DFT-HSE06 run on SnCdSTe (R3m) (remark: doubtful: it includes the strain energy of another functional's geometry) finished: relative energy E_rel (reference: P21/m ordering) = -1.461 meV/atom
DFT-HSE06 run on SbAsTe3 (P1) (remark: doubtful: it includes the strain energy of another functional's geometry) finished: relative energy E_rel (reference: P21/m ordering) = -12.04 meV/atom
rev-vdW-DF2 run on Mo2SSe3 (Pmm2) finished: relative energy E_rel (reference: P21/m ordering) = 0.577 meV/atom
DFT-PBEsol run on ScBiS3 (P-1), P-1 order with 75% unlike pairs finished: relative energy E_rel (reference: P21/m ordering) = 38.26 meV/atom